- Cd4Mg2SeTe5 (space group Cm): N12 (remark: doubtful: it includes the strain energy of another functional's geometry) energy of formation -0.50 eV per atom
- MgMnCu₄Al₂ (space group P4/mmm): PET-OMat-S (machine-learned potential) (remark: not the ground state) energy of formation -0.16 eV per atom
- C4H4P8 (space group P21/c): r2SCAN+D3(BJ) (remark: doubtful: it includes the strain energy of another functional's geometry) energy of formation 0.22 eV per atom
- Li₂SnI₄ (space group P1), P1 order with 62% unlike pairs: PBEsol energy of formation -1.07 eV per atom
- Ag₇In (space group Fmmm): TPSS (remark: doubtful: it includes the strain energy of another functional's geometry) energy of formation -0.04 eV per atom
- ordered Ta₀.₅Nb₀.₅Co₂ (space group P3̄m1), P-3m1 order with 38% unlike pairs: MACE-MPA-0 (machine-learned potential) energy of formation -0.19 eV per atom
- MgMnSe2 (space group P-4m2): PBEsol energy of formation -0.72 eV per atom
- Cs₃In₃P₂ (space group R3̄m): PBEsol energy of formation -0.07 eV per atom
- ordered Sn₀.₈Ge₀.₂Te (space group R3̄m): PET-OMat-S (machine-learned potential) energy of formation -0.25 eV per atom
- Mg₂Ir₂Ga₃ (space group C2/m): PET-OMat-S (machine-learned potential) energy of formation -0.45 eV per atom
- WMo₃S₄Te₄ (space group P6̄m2): LDA (remark: doubtful: it includes the strain energy of another functional's geometry) energy of formation -0.61 eV per atom
- Ni5Co2Cu4 (space group Cm): HSE06 (remark: doubtful: it includes the strain energy of another functional's geometry) energy of formation 0.04 eV per atom
- NiTa₂Se₆ (space group C2/m): r2SCAN (remark: doubtful: it includes the strain energy of another functional's geometry) energy of formation -0.76 eV per atom
- Cu₂CdSiSe₄ (space group I4̄2m): r2SCAN energy of formation -0.47 eV per atom
- ordered In₂S₀.₅Te₂.₅ (space group C2/m): PBEsol energy of formation -0.24 eV per atom
- ScInS₂ (space group R3m): r2SCAN energy of formation -1.50 eV per atom
- Lu4Sb2BiAs (space group R-3m), R-3m order with 20% unlike pairs: PET-OMAD-S (machine-learned potential) (remark: doubtful: it relaxed to a cell whose proportions differ from the given one's by over 8%) energy of formation -0.91 eV per atom
- In2AlGaTe4 (space group Cm): PBEsol energy of formation -0.28 eV per atom
- MgZnGe (space group P63/mmc): PBEsol energy of formation -0.07 eV per atom
- delafossite CuCoO2 (space group R-3m): PBEsol energy of formation -0.96 eV per atom
- In₅SnSb₂AsTe (space group P1): MACE-MPA-0 (machine-learned potential) energy of formation -0.15 eV per atom
- Sn2Pb2HgTe5 (space group Cm): SCAN+rVV10 (remark: doubtful: it includes the strain energy of another functional's geometry) energy of formation -0.23 eV per atom
- FeCuSi (space group P6₃/mmc): mBEEF (remark: not the ground state; doubtful: it includes the strain energy of another functional's geometry) energy of formation -0.01 eV per atom
- CuRhAl₄ (space group Cmmm): RPA@r2SCAN energy of formation -0.44 eV per atom